Calculations on a (110)-oriented surface of AlIr$_2$W (space group No. 123) (6.0 Å thin film) with HSE06 hybrid DFT yield a work function of 4.91 eV. Calculations on a (11-20)-oriented surface of In$_4$PAs$_3$ (space group No. 166) (4.0 Å thin film) with r2SCAN meta-GGA yield a work function of 4.67 eV. With DFT-LDA, we obtain for a (001)-oriented surface of CrW$_2$ (space group No. 63) (8.7 Å thin film) a work function of 5.09 eV. With GGA-PBEsol, we obtain for a (10-10)-oriented surface of Fe$_3$Zr$_2$Si (space group No. 194) (4.3 Å thin film) a work function of 3.70 eV. Calculations on a (100)-oriented surface of Au$_4$BaAs$_2$ (space group No. 12) (12.0 Å thin film) with r2SCAN meta-GGA yield a work function of 3.94 eV. With PBEsol+SOC, we obtain for a (110)-oriented surface of AlFeMnW (space group No. 216) (4.1 Å thin film) a work function of 4.84 eV. Calculations on the (111) surface of K2VBr6 (space group Fm-3m) (17.6 Å film) with GGA-PBEsol yield a work function of 5.44 eV. With PBEsol+SOC, we obtain for a (010)-oriented surface of OsPuB$_4$ (space group No. 65) (9.4 Å thin film) (remark: not the ground state) a work function of 3.22 eV. With DFT-LDA, we obtain for a (010)-oriented surface of MoZrN$_2$ (space group No. 62) (4.5 Å thin film) a work function of 3.51 eV. Calculations on a (10-10)-oriented surface of AlZn$_3$Y$_4$ (space group No. 166) (7.2 Å thin film) with r2SCAN meta-GGA yield a work function of 3.34 eV. Calculations on the (100) surface of LaRhNP (space group P4/nmm) (7.8 Å film) with r2SCAN meta-GGA yield a work function of 3.01 eV. Calculations on a (110)-oriented surface of InNbHf (space group No. 107) (7.5 Å thin film) with r2SCAN+D3(BJ) yield a work function of 4.44 eV. Calculations on a (110)-oriented surface of Ti$_4$HfC$_5$ (space group No. 139) (6.6 Å thin film) with r2SCAN+rVV10 yield a work function of 4.28 eV. Calculations on a (11-20)-oriented surface of Ga$_2$Pt$_2$CaBa (space group No. 164) (6.6 Å thin film) with vdW-DF (remark: doubtful) yield a work function of 2.68 eV. With r2SCAN+SOC, we obtain for a (001)-oriented surface of Pd$_5$Pt$_2$ (space group No. 12) (18.2 Å thin film) a work function of 4.73 eV. Calculations on a (010)-oriented surface of Ga$_2$AgLa$_8$ (space group No. 12) (7.7 Å thin film) with GGA-PBEsol yield a work function of 3.13 eV. Calculations on a (110)-oriented surface of ZnRhIrSi (space group No. 216) (10.4 Å thin film) with r2SCAN+D3(BJ)+SOC yield a work function of 5.06 eV. Calculations on a (010)-oriented surface of Y$_6$Sb$_5$Se (space group No. 12) (6.4 Å thin film) with r2SCAN meta-GGA yield a work function of 3.86 eV. Calculations on a (10-10)-oriented surface of Rh$_3$IrMg$_4$ (space group No. 166) (6.3 Å thin film) with optB88-vdW yield a work function of 4.49 eV. Calculations on a (110)-oriented surface of rock-salt cerium monoxide (12.2 Å thin film) with DFT-LDA yield a work function of 2.73 eV. With BEEF-vdW, we obtain for Bi-site Pb ($\mathrm{Pb_{Bi}}$) in a sheet of BiAlSe (sublattice concentration 1/12) a work function of 4.17 eV. Calculations on a (10-10)-oriented surface of CuNi$_2$Co$_2$ (space group No. 164) (4.3 Å thin film) with r2SCAN meta-GGA yield a work function of 4.30 eV. Calculations on a (100) film of ScFeSi (about 10 Å thick (on the ordered crystal's own axes)) with SOGGA yield a work function of 4.24 eV. With HSE06 hybrid DFT, we obtain for the (100) surface of Mg6CuZn (space group I4/mmm) (11.0 Å film) a work function of 3.91 eV.